Computed values

MgTcAs (#129) / DFT (r2SCAN) / formation energy from the elements: -0.33 eV atom⁻¹
RaSeCl6 (#166) / r2SCAN+rVV10 / formation energy from the elements: -1.40 eV atom⁻¹
BaSn2Te2S (#31) / DFT (r2SCAN) / formation energy from the elements: -0.95 eV atom⁻¹
BaPdTe (#187) / r2SCAN+rVV10 / formation energy from the elements: -1.35 eV atom⁻¹
LuOsSi (#62) / DFT (r2SCAN) / formation energy from the elements: -0.78 eV atom⁻¹
Na2O (#186) / DFT (r2SCAN) / formation energy from the elements: -1.30 eV atom⁻¹ [experiment: Na2O (Fm-3m): formation enthalpy = -99 kcal/mol (298 K)]
TlSbSe2 (#160) / DFT (r2SCAN) / formation energy from the elements: -0.38 eV atom⁻¹
AlBrCl (#12) / r2SCAN+rVV10 / formation energy from the elements: -1.28 eV atom⁻¹
La4Pd12Sb (#229) / DFT (r2SCAN) / formation energy from the elements: -0.86 eV atom⁻¹
LiLa2VO6 (#14) / DFT (r2SCAN) / formation energy from the elements: -3.20 eV atom⁻¹
antiperovskite Ca3GeN / r2SCAN+rVV10 / formation energy from the elements: -0.90 eV atom⁻¹
Cs3AgCl2 (#123) / DFT (r2SCAN) / formation energy from the elements: -1.45 eV atom⁻¹
Hf2BBi (#166) / r2SCAN+rVV10 / formation energy from the elements: -0.54 eV atom⁻¹
KLiSiF6 (#149) / r2SCAN+rVV10 / formation energy from the elements: -3.42 eV atom⁻¹
NaLiSe (#62) / DFT (PBE) / formation energy from the elements: -1.18 eV atom⁻¹
CaGa2H2 (#164) / DFT (r2SCAN) / formation energy from the elements: -0.44 eV atom⁻¹
BeCdSi2As4 (Pc) / r2SCAN+rVV10 / formation energy from the elements: -0.21 eV atom⁻¹
SnPO3F (P1) / DFT (r2SCAN) / formation energy from the elements: -2.21 eV atom⁻¹
VSiB (I41/amd) / DFT (r2SCAN) / formation energy from the elements: -0.60 eV atom⁻¹
LiFeAlSi (#216), nonmagnetic calculation / DFT (r2SCAN) / formation energy from the elements: -0.10 eV atom⁻¹
Co3OsSb12 (#148) / DFT (r2SCAN) / formation energy from the elements: -0.10 eV atom⁻¹
TiMoP (P-62m) / DFT (r2SCAN) / formation energy from the elements: -0.99 eV atom⁻¹
KOCN (#46) / DFT (r2SCAN) / formation energy from the elements: -1.08 eV atom⁻¹
RbBaZrNbO6 (#216) / DFT (r2SCAN) / formation energy from the elements: -3.17 eV atom⁻¹
TlPb3SeS3 (#221) / DFT (r2SCAN) / formation energy from the elements: -0.55 eV atom⁻¹
SrSi2B2O8 (#147) / DFT (r2SCAN) / formation energy from the elements: -2.98 eV atom⁻¹
Na4AlGe (Amm2) / DFT (r2SCAN) / formation energy from the elements: 0.00 eV atom⁻¹
Zr2Tc3Co (#166), nonmagnetic calculation / DFT (r2SCAN) / formation energy from the elements: -0.28 eV atom⁻¹
Ti2OsC (#107) / DFT (r2SCAN) / formation energy from the elements: -0.76 eV atom⁻¹
Li4MgP2 (#166) / hybrid DFT (HSE06) / formation energy from the elements: -0.75 eV atom⁻¹
TbAl4 (#74) / DFT (r2SCAN) / formation energy from the elements: -0.38 eV atom⁻¹
BiF3 (P-3m1) / r2SCAN+rVV10 / formation energy from the elements: -2.58 eV atom⁻¹ [experiment: BiF3 (phase not stated): formation enthalpy = -900 kJ/mol (298 K)]